a 4-atom Zn cluster on θ-TaN(0001) terminated by one monolayer of NH in the next N positions (most stable configuration found, no reaction with the surface) was studied in DFT-PBEsol (remark: the same calculation in r2SCAN+rVV10 missed its lab check; includes a change of depth between the clusters; a larger cell may hold a lower, longer shape; an idealized termination), where its energy to detach one atom as an isolated adatom equals 0.92 eV and its energy to split into adsorbed clusters of 2 and 2 atoms equals 1.25 eV.